Computed values

crystal & space group & system & theory & remark & mean density of states in a window of roughly ±0.4 eV centred on E$_F$ [states/eV per atom] \\
\hline
AuSc$_4$SeS$_2$ & P2/m & N$_{\mathrm{i}}$[0], periodic cell with 32 atoms & DFT (PBEsol) & - & 0.524 \\
ReMo$_3$S$_4$Se$_4$ & P3m1 & - & HSE12s & - & 0.261 \\
δ-Ni$_2$Al$_3$ & - & - & r2SCAN+rVV10 & - & 0.267 \\
InCu$_2$BaS$_4$ & I$\bar{4}$2m & In$_{\mathrm{Ba}}$[0], periodic cell with 32 atoms & EV93 & doubtful: the average over energy may be far from the value at the Fermi level itself, and can even change the other way & 0.356 \\